Task: estimate the r²SCAN result for a Be dopant on an Al site (BeAl) in α-Al2O3 in R-3c, rhombohedral (net charge -1 e) (remark: such values missed their lab check).
Answer: initial-state O 1s core-level binding-energy shift relative to the perfect crystal, averaged over 3 atoms 1.6 Å from the defect center -0.36 eV, initial-state O 1s core-level binding-energy shift relative to the perfect crystal, averaged over 3 atoms 2.5 Å from the defect center -1.35 eV, initial-state O 1s core-level binding-energy shift relative to the perfect crystal, averaged over 3 atoms 3.0 Å from the defect center -0.28 eV and ΔEB(O 1s) w.r.t. perfect bulk (initial-state approx., 1 atom, 4.4 Å from defect center) -0.62 eV

Task: estimate the r²SCAN result for a Br dopant on an O site (BrO) in monoclinic HfO2 (defect charge +1, O site with CN = 3, host d(O–Hf) = 2.04–2.14 Å) (remark: such values missed their lab check).
Answer: initial-state O 1s core-level binding-energy shift relative to the perfect crystal (single atom 3.0 Å from the defect center, lower value of the 2 inequivalent sites at that distance) 0.10 eV, initial-state chemical shift of the oxygen 1s binding energy, referenced to the perfect lattice, for the atom with the higher value of 2 distinct kinds lying 3.0 Å from the centre of the defect 0.40 eV, ΔEB(O 1s) w.r.t. perfect bulk (initial-state approx., 1 atom, 3.2 Å from defect center) 0.23 eV, ΔEB(O 1s) w.r.t. perfect bulk (initial-state approx., 1 atom, 3.9 Å from defect center) 0.40 eV, ΔEB(O 1s) w.r.t. perfect bulk (initial-state approx., 1 atom, 4.1 Å from defect center) 0.40 eV and initial-state O 1s core-level binding-energy shift relative to the perfect crystal (single atom 4.4 Å from the defect center, lower value of the 2 inequivalent sites at that distance) 0.47 eV

Q: What does r²SCAN give for the Zr-vacancy pair (ZrSi–VO) in alpha-quartz SiO2 (net charge 0 e) (remark: such values missed their lab check)?
A: The ΔEB(O 1s) w.r.t. perfect bulk (initial-state approx., 1 atom, 2.2 Å from defect center) is -0.19 eV, the initial-state O 1s core-level binding-energy shift relative to the perfect crystal (single atom 2.3 Å from the defect center, lower value of the 2 inequivalent sites at that distance) is -0.22 eV, the initial-state chemical shift of the oxygen 1s binding energy, referenced to the perfect lattice, for the atom with the higher value of 2 distinct kinds lying 2.3 Å from the centre of the defect is -0.15 eV, the ΔEB(O 1s) w.r.t. perfect bulk (initial-state approx., 1 atom, 3.0 Å from defect center) is -0.31 eV, the ΔEB(O 1s) w.r.t. perfect bulk (initial-state approx., 1 atom, 3.2 Å from defect center) is -0.30 eV and the initial-state O 1s core-level binding-energy shift relative to the perfect crystal (single atom 3.3 Å from the defect center, lower value of the 2 inequivalent sites at that distance) is -0.25 eV.

Q: What does r²SCAN give for the C-F pair (CO–FO) in HfZrO4 in Pc, monoclinic (polar orthorhombic polymorph, Hf/Zr ordered on alternate (001) planes, net charge -3, on O sites with coordination shells [2 Hf at 2.12–2.24 Å + 2 Zr at 2.15–2.26 Å] and [2 Hf at 2.04–2.13 Å + 1 Zr at 2.17 Å]) (remark: such values missed their lab check)?
A: The ΔEB(O 1s) w.r.t. perfect bulk (initial-state approx., 1 atom, 1.9 Å from defect center) is -0.32 eV, the ΔEB(O 1s) w.r.t. perfect bulk (initial-state approx., 1 atom, 2.0 Å from defect center) is -0.42 eV, the ΔEB(O 1s) w.r.t. perfect bulk (initial-state approx., 1 atom, 2.9 Å from defect center) is -0.69 eV, the ΔEB(O 1s) w.r.t. perfect bulk (initial-state approx., 1 atom, 3.3 Å from defect center) is -0.30 eV, the ΔEB(O 1s) w.r.t. perfect bulk (initial-state approx., 1 atom, 3.4 Å from defect center) is -0.36 eV and the ΔEB(O 1s) w.r.t. perfect bulk (initial-state approx., 1 atom, 3.8 Å from defect center) is -0.38 eV.